cadmium magnesium zinc oxide (CdMg4ZnO6) (Cm, #8)
functional: LDA
remark: doubtful: it includes the strain energy of another functional's geometry
excess enthalpy over a mechanical mixture of Cm CdZn5O6 and Cm CdMg5O6: -2.167 meV/atom